[GGA-PBE] monoclinic Al6P3Sb2As(100) surface (space group No. 5), t_film = 6.1 Å: average nearest-neighbour interatomic distance = 2.422 Å, film thickness (nucleus to nucleus) = 5.131 Å, minimum interatomic distance = 2.342 Å
[GGA-PBE] orthorhombic Ga3PAs2(100) surface (space group No. 44), t_film = 3.9 Å (remark: doubtful: it includes the strain energy of another functional's geometry): surface energy = 0.51 J m-2
[GGA-PBEsol] orthorhombic GaSc2N3 (space group No. 71), N-site O (site 1 of 2), 1 in every 15 substituted: substitution energy E_sub = -2.63 eV
[GGA-PBE] triclinic TeSe5 (space group No. 1), Se-site Bi (site 1 of 5), 1 in every 25 substituted: substitution energy E_sub = 0.11 eV